Simulation summary

crystal	case	theory	remark	net growth per cycle (GPC) of Co at 100 °C [atoms/nm²]	net growth per cycle (GPC) of Si at 100 °C [atoms/nm²]
Co(iPr-dad)2/SiH2I2 thermal ALD process for CoSi on CoSi(100) with mixed Co/Si termination	doses: 10 Pa for 2 s then 100 Pa for 10 s, with 5 s purges, iPr-dad: 1,4-diisopropyl-1,4-diazabutadiene	a mean-field microkinetic model on rev-vdW-DF2 (worse than guessing on published processes)	this model missed its lab check; growth from the precursor alone may be false; the model has no sink for the precursor's carbon, so any that stays limits growth; some by-products' volatility is assumed; no growth of CoSi, with solid Si3N4 favoured; that may be false, as this functional puts deposition too far uphill; not yet steady	0.026	0.052